DFT results

Task: estimate the HSE06 result for a regular Si-Si bond with added 2 H near the interface of nitrided SiO2 on Si(001) (1.2 Å deep in Si, measured from interface 1) (remark: one site in one model; not checked against measurements).
Answer: binding energy (positive if bound) relative to 2 separate atoms of interstitial H 8.6 Å into the Si (Fermi level at the VBM of Si) 1.93 eV, binding energy (positive if bound) relative to 2 separate atoms of interstitial H 8.6 Å into the Si (Fermi level at mid-gap of Si) 3.05 eV and binding energy (positive if bound) relative to 2 separate atoms of interstitial H 8.6 Å into the Si (Fermi level at the CBM of Si) 2.84 eV